Calculated properties

## rock-salt TaC (Fm-3m), Zn substituting for Ta, 1 in 27
DFT (r2SCAN) results
unit-cell parameter a: 4.462 Å
average distance from the impurity site to the 6 nearest atoms: 2.254 Å
change in cell volume per atom: -0.039 %

## Sr<sub>2</sub>Au<sub>4</sub>ZnGe<sub>3</sub> (P-4m2), point defect V<sub>Au</sub><sup>0</sup> (site 2 of 3), relative to the pure elements, supercell of 30 atoms
r2SCAN+D3(BJ)-ATM results
remark: doubtful: it includes the strain energy of another functional's geometry
ΔE<sub>f</sub>: 0.91 eV

## alpha-tungsten trioxide (P4/ncc), point defect Co<sub>W</sub>, sublattice concentration 1/8
hybrid DFT (HSE06) results
calculated largest gap near E<sub>F</sub>: 1.448 eV
calculated highest occupied to lowest unoccupied eigenvalue gap: 1.448 eV
M<sub>tot</sub> per cell: 3 μ_B
maximum atom-resolved spin moment: 0.899 μ_B
expt.: undoped WO3 (P21/c): band gap 2.75 eV

## AlGeP (P3m1)
PBEsol+SOC results
remark: doubtful: it includes the strain energy of another functional's geometry
enthalpy of formation: -0.32 eV/atom

## Al6P3AsSb2 (P3m1), Si substituting for Al (site 4 of 6), 1 in 18
DFT (r2SCAN) results
unit-cell parameter a: 4.051 Å
length of lattice vector c: 19.93 Å
average distance from the impurity site to the 4 nearest atoms: 2.488 Å
change in cell volume per atom: -0.289 %

## Mg<sub>4</sub>SnSiO<sub>8</sub> (P3m1), point defect V<sub>Mg</sub><sup>0</sup> (site 2 of 2), relative to the pure elements, supercell of 42 atoms
AM05 results
remark: doubtful: it includes the strain energy of another functional's geometry
ΔE<sub>f</sub>: 10.16 eV

## Pt<sub>4</sub>CuAl<sub>3</sub> (Fmmm), (100) surface, 5.9 Å thick layer
DFT (r2SCAN) results
surface energy per unit area: 1.84 J/m^2

## Pt5S2Se6Te2 (Cm), neutral Pt vacancy (next to 2 S, 3 Se and 1 Te), 30-atom cell
rVV10 results
electronic density of states near the Fermi level (within about 0.4 eV): 0.364 states/eV per atom

## PuB<sub>2</sub>C (R-3m), point defect V<sub>Pu</sub><sup>0</sup> (15-fold site), 24-atom host supercell
DFT (LDA) results
electronic density of states near the Fermi level (within about 0.4 eV): 1.212 states/eV per atom
spin polarization P close to the Fermi level: 76.69 %
M<sub>tot</sub> per cell: 21.55 μ_B
maximum atom-resolved spin moment: 4.036 μ_B

## Mg<sub>9</sub>InGa<sub>2</sub> (P4/mmm), point defect Ge<sub>Ga</sub>, sublattice concentration 1/8
DFT (LDA) results
electronic density of states near the Fermi level (within about 0.4 eV): 0.366 states/eV per atom

## calcium iridate (P6<sub>3</sub>22), vanadium substituting for iridium, sublattice concentration 1/6
r2SCAN+SOC results
electronic density of states near the Fermi level (within about 0.4 eV): 0.268 states/eV per atom

## Sc<sub>2</sub>Ga<sub>3</sub>AlN<sub>6</sub> (C2/m), (100) surface, 4.5 Å thick layer
hybrid DFT (HSE06) results
mean nearest-neighbour (NN) spacing: 1.987 Å
film thickness measured between the outermost atomic centers: 3.079 Å
closest atom–atom distance: 1.936 Å

## In<sub>4</sub>GaTe<sub>4</sub>Se (Imm2)
BEEF-vdW results
calculated bandgap energy: 0.00 eV

## Ti<sub>3</sub>SiC, slab model of the (001) surface, around 12 Å in thickness, indices relative to the ordered structure's axes, outermost Ti exchanged for Hf
DFT (r2SCAN) results
work function φ: 3.95 eV

## TiSi (Cmmm), (100) surface, 5.4 Å film
HSEsol results
remark: doubtful: it includes the strain energy of another functional's geometry
surface energy per unit area: 1.93 J/m^2

## ScAl<sub>2</sub>GaO<sub>6</sub> (R3)
SevenNet-0 (machine-learned potential) results
G<sub>VRH</sub>: 94.69 GPa
Young's modulus (Voigt–Reuss–Hill average): 246.2 GPa
elastic constant C<sub>11</sub>: 357.0 GPa
elastic constant C<sub>12</sub>: 160.8 GPa
elastic constant C<sub>13</sub>: 121.8 GPa
elastic constant C<sub>33</sub>: 330.3 GPa

## MgZn<sub>5</sub>STe<sub>2</sub>Se<sub>3</sub> (Pm)
DFT (r2SCAN) results
harmonic mean of the directional hole effective masses: 0.301 m_0
energy relative to the composition-weighted average of MgZn<sub>5</sub>SSe<sub>5</sub> and MgZn<sub>5</sub>STe<sub>5</sub> in their Pm forms: 3.397 meV/atom

## MgZn<sub>3</sub>O<sub>4</sub> (Cmcm), (110) surface, 11.0 Å thick layer
rigid-ion Morse (force field) results
surface energy per unit area: 0.95 J/m^2

## SrScCuTe<sub>3</sub> (P2<sub>1</sub>/m), (010) surface, 6.3 Å thick layer
r2SCAN+rVV10 results
IP: 4.43 eV

## Mo<sub>3</sub>MnGa<sub>2</sub>C<sub>2</sub> (P3m1)
DFT-PBEsol results
calculated bandgap energy: 0.00 eV

## Cu<sub>2</sub>GaAl<sub>3</sub> (P-4m2), point defect V<sub>Al</sub><sup>0</sup> (site 2 of 3), 48-atom host supercell
hybrid DFT (HSE06) results
electronic density of states near the Fermi level (within about 0.4 eV): 0.289 states/eV per atom

## YCuAl2 (C2/m), neutral O interstitial, 36-atom cell
r2SCAN+rVV10 results
electronic density of states near the Fermi level (within about 0.4 eV): 0.442 states/eV per atom

## LaRh2PtB (P4/mmm), neutral N interstitial, 30-atom cell, from the pure elements
DFT (r2SCAN) results
ΔE<sub>f</sub>: 1.14 eV

## Ir<sub>2</sub>Co<sub>5</sub> (R-3m), (11-20) surface, 5.2 Å thick layer
DFT (r2SCAN) results
work function φ: 4.64 eV

## Co6AgIrAl8 (#221)
DFT-PBEsol results
mean atomic volume: 12.2 Å3/atom

## MgCdSSe (P3m1), (11-20) surface, 4.2 Å film
mBEEF results
electron affinity: 3.46 eV

## titanium trichloride (C2/c), nanosheet, layer number N = 1
rVV10 results
electronic density of states near the Fermi level (within about 0.2 eV): 0.637 states/eV per atom
spin polarization P close to the Fermi level: 99.89 %
maximum atom-resolved spin moment: 0.811 μ_B

## Ba<sub>2</sub>MoWO<sub>6</sub> (Fm-3m)
DFT-PBEsol results
electronic density of states near the Fermi level (within about 0.4 eV): 0.349 states/eV per atom
spin polarization P close to the Fermi level: 5.49 %
maximum atom-resolved spin moment: 0.327 μ_B

## cobalt sulfarsenide (Pmn2<sub>1</sub>), (010) surface, 18.1 Å thick layer
vdW-DF2 results
remark: doubtful: it includes the strain energy of another functional's geometry
surface energy per unit area: 1.19 J/m^2

## ScAl<sub>5</sub>N<sub>6</sub> (P3m1), point defect Ge<sub>Al</sub> (site 1 of 5), sublattice concentration 1/20
SevenNet-l3i5 (machine-learned potential) results
substitutional energy: 2.56 eV

## Fe<sub>3</sub>Ga<sub>2</sub>SiGe<sub>3</sub> (Cmcm)
SevenNet-0 (machine-learned potential) results
bulk modulus: 114 GPa

## NbW<sub>4</sub> (C2/m), (110) surface, 8.5 Å thick layer
SCAN+rVV10 results
remark: doubtful: it includes the strain energy of another functional's geometry
surface energy per unit area: 3.92 J/m^2